PET-MAD-S 1.6 (machine-learned potential) predicts that TaNb2Al (P4/mmm) has a lowest ω_opt(Γ) (< 0 if imaginary) of 137.2 cm-1. MACE-MPA-0 (machine-learned potential) predicts that BaSrIn (F-43m) has a lowest ω_opt(Γ) (< 0 if imaginary) of 64.92 cm-1. PET-OMat-S (machine-learned potential) predicts that BaIn₄Ge₂ (#136) has a lowest ω_opt(Γ) (< 0 if imaginary) of 20.51 cm-1. DFT (LDA) predicts that ZrTeHI (R3m) has a lowest ω_opt(Γ) (< 0 if imaginary) of 97.24 cm-1. MEAM (force field) gives Fe7Pt6 (R-3m) a lowest ω_opt(Γ) (< 0 if imaginary) of 87.73 cm-1. DFT-PBEsol predicts that BaCoSi (#129) has a lowest ω_opt(Γ) (< 0 if imaginary) of 65.68 cm-1. DFT-PBEsol gives Sc₃IrO (#167) a lowest ω_opt(Γ) (< 0 if imaginary) of 44.74 cm-1. DFT-PBEsol gives Rh₅Pt₃ (#123) a lowest ω_opt(Γ) (< 0 if imaginary) of 61.93 cm-1. DFT-PBEsol gives Ni8Sn2Sb (Immm) a lowest ω_opt(Γ) (< 0 if imaginary) of 103.4 cm-1. MACE-MPA-0 (machine-learned potential) predicts that Ta₂W₅ (#166) has a lowest ω_opt(Γ) (< 0 if imaginary) of 130.2 cm-1. DFT-PBEsol predicts that Ag2CuPS4 (I-4) has a lowest ω_opt(Γ) (< 0 if imaginary) of 16.76 cm-1. EAM (force field) predicts that TiMo₂Al (#216) has a lowest ω_opt(Γ) (< 0 if imaginary) of 170.5 cm-1.